Q: What does PBEsol ΔSCF on HSE06 geometries give for an O atom (bonded to 3 Al at 1.78 to 1.80 Å; 2.3 Å from the defect's centre; 2.8 Å into the amorphous Al2O3 from the interface) at an O vacancy (charge +1; spin moment 1 μB; 2.6 Å into the amorphous Al2O3 from the interface) in a stack of amorphous Al2O3 on amorphous SiO2 (remark: atoms' shifts narrowly missed their lab check; one small model of the interface; the mean of any spin-split line; not converged with the cell's size)?
A: The core-level O 1s binding-energy shift (relative to the mean line inside the amorphous Al2O3 without the defect) is 1.25 eV.

Task: estimate the HSE06 ΔSCF on r2SCAN geometries result for an O atom (neighbours Ga at 1.83 Å (which has 4 O), Ga at 1.85 Å (4 O), Ga at 1.86 Å (5 O); 2.79 Å from the defect) at an O vacancy (charge +2; the missing O was bonded to 2 Ga; nearest metals Ga at 2.5 Å, Ga at 2.9 Å, Ga at 3.2 Å, Ga at 3.4 Å and Ga at 3.6 Å) in amorphous Ga2O3 (remark: not checked against measurements; a learned potential made the glass; includes a lasting rearrangement of the glass; without the cell's charged background, about 0.2 eV higher per unit of positive charge).
Answer: core-level O 1s binding-energy shift (relative to its element's mean in the defect-free film) 1.07 eV

Q: What does HSE06 ΔSCF give for an O atom (bonded to 2 Ga at 1.80 to 1.91 Å and 1 Zn at 1.95 Å; 2.7 Å from the defect's centre; 5.6 Å into the amorphous InGa3Zn2O8 from the other interface) at an O vacancy with added N (charge 0; spin moment 1 μB; 6.4 Å into the amorphous InGa3Zn2O8 from the interface) in a stack of amorphous HfO<sub>2</sub>/amorphous InGa<sub>3</sub>Zn<sub>2</sub>O<sub>8</sub> heterostructure (remark: atoms' shifts narrowly missed their lab check; one small model of the interface; the mean of any spin-split line)?
A: The core-level O 1s binding-energy shift (relative to the same atom without the defect) is -0.03 eV.

Task: estimate the HSE06 ΔSCF on r2SCAN+rVV10 geometries result for an O atom (bonded to Ru, and to As and Ga of the surface) of intact adsorbed RuO4 on clean GaAs(110) (coverage 0.74 per nm²) (remark: not checked against measurements; partly dissociated, with a bond stretched by over 18%; a bond of the surface opens; less sure, as electrons probably drifted into a level that the hole pulls down).
Answer: core-level O 1s binding-energy shift (relative to O bonded to Ru in gaseous RuO4) -3.58 eV

Task: estimate the HSE06 ΔSCF result for an O atom (bonded to 1 H at 0.97 Å, 1 Ga at 1.94 Å, 1 Zn at 2.06 Å and 1 In at 2.29 Å; bonded to the added H; 5.5 Å into the amorphous InGaZnO4 from the interface) at an O vacancy with added 2 H (charge +2; 5.1 Å into the amorphous InGaZnO4 from the interface) in a stack of amorphous HfO<sub>2</sub>/amorphous InGaZnO<sub>4</sub> heterostructure (remark: atoms' shifts narrowly missed their lab check; one small model of the interface; includes a wider rearrangement of the stack; the passivant doesn't stay bonded at the defect).
Answer: core-level O 1s binding-energy shift (relative to the mean line inside the amorphous InGaZnO4 without the defect) 2.50 eV

Q: What does PBEsol ΔSCF on r2SCAN+rVV10 geometries give for an O atom (in C6H17N2OZr; bonded to H and Zr, and to La of the surface; accepting an H bond from O) of the adsorbed product of the step O-Zr(NEtMe)3* + H2O → O-Zr(NEtMe)2(OH)* + HNEtMe (earlier: Zr(NEtMe)4 binds at O-H and loses NEtMe as HNEtMe) on hydroxylated hexagonal La2O3(0001), with 10.0 OH per nm² (coverage 0.83 per nm²) (remark: its lab check passed, but had no case like this; one of several forms of this termination; the surface is metastable, as it has a lower form; the substrate's O line converged slowly; the product may have lower forms; a little less sure, as it converged slowly)?
A: The core-level O 1s binding-energy shift (relative to the substrate's own line) is 2.71 eV.

Task: estimate the PBEsol ΔSCF on r2SCAN+rVV10 geometries result for an O atom (bonded to N, and to Zr of the surface) of intact adsorbed N2O on hydroxylated m-ZrO<sub>2</sub>(-111) at a bridging OH coverage of 4.5 nm⁻² (coverage 0.75 per nm²) (remark: not checked against measurements; less sure, as electrons probably drifted into a level that the hole pulls down).
Answer: core-level O 1s binding-energy shift (relative to O bonded to N in gaseous N2O) -1.41 eV

Task: estimate the r2SCAN ΔSCF result for an O atom (bonded to 2 Hf at 2.10 to 2.25 Å and 2 W at 2.14 to 2.28 Å; 2.9 Å from the defect's centre; 1.7 Å into the amorphous HfO2 from the electrode's outer plane) at interstitial H (1.2 Å outside the electrode's outer plane) in a stack of amorphous HfO<sub>2</sub> sandwiched between W(110) electrodes with 6.2 additional O atoms/nm² (remark: atoms' shifts narrowly missed their lab check; one small model of the interface; the stack has a lower, rebuilt form).
Answer: core-level O 1s binding-energy shift (relative to the same atom without the defect) -0.21 eV

Task: estimate the PBEsol ΔSCF on r2SCAN+rVV10 geometries result for an O atom (in OH; bonded to H, and to Si of the surface; donating an H bond to N; one of 2 alike) of reacted H2O2 (split into 2 × OH (on Si)) on bare (0001) face of beta-Si<sub>3</sub>N<sub>4</sub> (coverage 0.67 per nm²) (remark: not checked against measurements; the surface is metastable, as it has a lower form; other products may be lower).
Answer: core-level O 1s binding-energy shift (relative to O bonded to H and O in gaseous H2O2) -4.72 eV

Q: What does PBEsol ΔSCF on r2SCAN+rVV10 geometries give for an O atom (bonded to Mo) of intact adsorbed MoO2Cl2 on clean, dimerized Si<sub>0.5</sub>Ge<sub>0.5</sub>(100) with p(2x2) dimer buckling (coverage 0.82 per nm²) (remark: not checked against measurements; one random arrangement of the alloy; at best metastable, as a reacted form is lower; less sure, as electrons probably drifted into a level that the hole pulls down)?
A: The core-level O 1s binding-energy shift (relative to O bonded to Mo in gaseous MoO2Cl2) is -2.47 eV.

Q: What does LAK ΔSCF on r2SCAN geometries give for an O atom (bonded to 3 Hf at 2.01 to 2.12 Å; 2.6 Å from the defect's centre; 3.5 Å into the monoclinic HfO2(001) from the electrode's outer plane) at interstitial O (1.9 Å into the monoclinic HfO2(001) from the electrode's outer plane) in a stack of (001)-oriented monoclinic HfO<sub>2</sub> between (001)-oriented Ti<sub>3</sub>AlC electrodes (remark: atoms' shifts narrowly missed their lab check; one small model of the interface; the stack's own moments are left out; the shift's zero is unsure by a few tenths of an eV)?
A: The core-level O 1s binding-energy shift (relative to the mean line 3 to 5.5 Å from the metal in the monoclinic HfO2(001) without the defect) is -0.51 eV.

Q: What does r2SCAN ΔSCF on r2SCAN+rVV10 geometries give for an O atom (bonded to 3 Al of the surface) of reacted RuO4 (split into O3Ru (on Al) and O (on Al)) on bare Al(111) (coverage 0.91 per nm²) (remark: not checked against measurements; other products may be lower)?
A: The core-level O 1s binding-energy shift (relative to O bonded to Ru in gaseous RuO4, after adding the adsorbate-free surface's work function) is -4.14 eV, the initial-state part of the O 1s shift (relative to O bonded to Ru in gaseous RuO4, after adding the adsorbate-free surface's work function) is -2.12 eV and the final-state (screening) part of the O 1s shift (relative to O bonded to Ru in gaseous RuO4, after adding the adsorbate-free surface's work function) is -2.02 eV.